First-principles data

With rev-vdW-DF2, we obtain for atomic I adsorbed on Si-terminated tetragonal WSi2(112) a shortest bond from adsorbate I to surface Si of 2.51 Å.